Computed values

orthorhombic K2GeF4 [Cmcm]
functional: DFT-r2SCAN
atomic volume: 18.7 Å³ per atom